First-principles data

| compound | space group | case | method | result | experiment |
|---|---|---|---|---|---|
| barium copper oxide BaCu2O2 | No. 141 | +3% (110) biaxial strain | hybrid DFT (HSE06) | computed smallest direct gap 2.885 eV; energy relative to the unstrained structure 9.020 meV atom⁻¹; average in-plane stress (tensile positive) 2.873 GPa | - |
| Ga5N3O3 | Pmm2 | - | GW (G₀W₀@r2SCAN) | computed smallest direct gap 3.489 eV | - |
| ordered Hg0.5Zn0.5O | No. 166 | - | SCAN | computed smallest direct gap 1.204 eV | - |
| ordered ScIn0.5Ga0.5O3 | No. 146 | +1.5% axial strain along [11-20] at fixed cross-section | DFT (r2SCAN) | computed smallest direct gap 3.789 eV | - |
| YLuN2 | P-3m1 | +2.4% biaxial strain in the (0001) plane, other dimensions held | DFT (r2SCAN) | computed smallest direct gap 1.061 eV | - |
| strontium metatantalate | No. 162 | -1.2% (10-10) biaxial strain | hybrid DFT (HSE06) | computed smallest direct gap 6.044 eV; energy relative to the unstrained structure 2.444 meV atom⁻¹; average in-plane stress (tensile positive) -2.046 GPa | unstrained SrTa2O6 (orthorhombic, Pnma): band gap 4.4 eV |
| RbICl2 | P63/mmc | - | HSE12 | computed smallest direct gap 3.867 eV; orientationally averaged effective hole mass (harmonic average) 2.286 m₀ | - |
| HfZr2S3Se3 | Cm | -0.8% biaxial strain in the (001) plane | HSE06+D3(BJ) | computed smallest direct gap 1.521 eV | - |
| HfSiC2 | No. 160 | - | DFT (r2SCAN) | computed smallest direct gap 1.226 eV | - |
| ordered CsBa0.5Sr0.5TeF | No. 99 | under an applied pressure of 4.5 GPa | hybrid DFT (HSE06) | computed smallest direct gap 1.841 eV | - |
| ordered BaSn0.25Ge0.75O3 | No. 1 | - | TASK | computed smallest direct gap 4.693 eV | - |
| Ag2ZnSiS4 | No. 7 | -1.5% axial strain in the [010] direction | hybrid DFT (HSE06) | computed smallest direct gap 3.073 eV; orientationally averaged effective hole mass (harmonic average) 0.865 m₀; energy relative to the unstrained structure 0.886 meV atom⁻¹; uniaxial normal stress (compression negative) -0.832 GPa | unstrained Ag2ZnSiS4 (Pc): optical gap 3.28 eV |
| cesium rubidium strontium hydride CsRbSrH4 | No. 63 | fixed CsRbCaH4 cell | hybrid DFT (HSE06) | computed smallest direct gap 3.779 eV | - |
| Cs2TaOBr5 | I4mm | at 4.5 GPa | GLLB-SC | computed smallest direct gap 3.156 eV | - |
| ordered Ge2ZnO2Br1.5Cl0.5 | No. 1 | under an applied pressure of 2 GPa | GW (G₀W₀@HSE06) | computed smallest direct gap 3.735 eV | - |
| lead cadmium selenide PbCdSe2 | No. 156 | - | B1WC | computed smallest direct gap 1.880 eV | - |